First-principles data

Ti-for-Co substitution at the Σ9 (221)[1-10] STGB of fluorite-structured CoSi2, 2.36 solute atoms/nm²; r²SCAN (remark: the solute changed the boundary's structure); smallest distance between an titanium atom and any silicon atom 2.55 Å; smallest distance between an titanium atom and any cobalt atom 2.76 Å; Bader partial charge on the Ti solute 1.36 e; expansion normal to the boundary relative to the clean boundary -0.11 Å